Calculated properties

Formula	Symmetry	System	Theory	Result
Ag2GeS3	Cmc21	-	a model fitted to full electron-phonon transport (PBEsol, on bands fitted to HSE06's, with spin-orbit coupling)	optimised power factor S²σ for hole doping (directional mean, model calibrated on full matrix elements) 7.9 μW/(cm K²); optimal orientation-averaged n-type S²σ from a model fitted to full e-ph matrix elements 5.9 μW/(cm K²)
Al2Te3	Cc	carriers: holes	a model fitted to full electron-phonon transport (PBEsol, on bands fitted to HSE06's, with spin-orbit coupling)	optimised power factor S²σ for hole doping (directional mean, model calibrated on full matrix elements) 6.7 μW/(cm K²)
MgAl2SiN4	Pmn21	carriers: holes	a model fitted to full electron-phonon transport (PBEsol, on bands fitted to HSE06's)	optimised power factor S²σ for hole doping (directional mean, model calibrated on full matrix elements) 14 μW/(cm K²)
MgGeP2	I-42d	carriers: holes	a model fitted to full electron-phonon transport (PBEsol, on bands fitted to HSE06's, with spin-orbit coupling)	optimised power factor S²σ for hole doping (directional mean, model calibrated on full matrix elements) 11 μW/(cm K²)
rocksaline MgMoN2	-	-	a model fitted to full electron-phonon transport (PBEsol, on bands fitted to HSE06's)	optimised power factor S²σ for hole doping (directional mean, model calibrated on full matrix elements) 19 μW/(cm K²)
Ti3GeO8	C222	-	a model fitted to full electron-phonon transport (PBEsol, on bands fitted to HSE06's)	optimised power factor S²σ for hole doping (directional mean, model calibrated on full matrix elements) 7.5 μW/(cm K²)
WSe2	R3m	-	a model fitted to full electron-phonon transport (PBEsol, on bands fitted to HSE06's)	optimised power factor S²σ for hole doping (directional mean, model calibrated on full matrix elements) 30 μW/(cm K²)
InAlP2	P-4m2	-	a model fitted to full electron-phonon transport (PBEsol, on bands fitted to HSE06's, with spin-orbit coupling)	optimised power factor S²σ for hole doping (directional mean, model calibrated on full matrix elements) 21 μW/(cm K²)
LiSbO3	R-3	-	a model fitted to full electron-phonon transport (PBEsol, on bands fitted to HSE06's)	optimised power factor S²σ for hole doping (directional mean, model calibrated on full matrix elements) 4.6 μW/(cm K²)
AgZn2GaSe4	I-42m	-	a model fitted to full electron-phonon transport (PBEsol, on bands fitted to HSE06's, with spin-orbit coupling)	optimised power factor S²σ for hole doping (directional mean, model calibrated on full matrix elements) 11 μW/(cm K²)
Cd2ZnS3	Imm2	-	a model fitted to full electron-phonon transport (PBEsol, on bands fitted to HSE06's, with spin-orbit coupling)	optimised power factor S²σ for hole doping (directional mean, model calibrated on full matrix elements) 9.6 μW/(cm K²)
SrSn3S4	R3m	carriers: holes	a model fitted to full electron-phonon transport (PBEsol, on bands fitted to HSE06's, with spin-orbit coupling)	optimised power factor S²σ for hole doping (directional mean, model calibrated on full matrix elements) 5.1 μW/(cm K²)
wolframite-type MgWO4	P2/c	carriers: holes	a model fitted to full electron-phonon transport (PBEsol, on bands fitted to HSE06's)	optimised power factor S²σ for hole doping (directional mean, model calibrated on full matrix elements) 5.8 μW/(cm K²)
Rb3Au3P2	R-3m	-	a model fitted to full electron-phonon transport (PBEsol, on bands fitted to HSE06's, with spin-orbit coupling)	optimised power factor S²σ for hole doping (directional mean, model calibrated on full matrix elements) 4.3 μW/(cm K²)
AgAl3As2Se2	P-4m2	-	a model fitted to full electron-phonon transport (PBEsol, on bands fitted to HSE06's, with spin-orbit coupling)	optimised power factor S²σ for hole doping (directional mean, model calibrated on full matrix elements) 8.4 μW/(cm K²)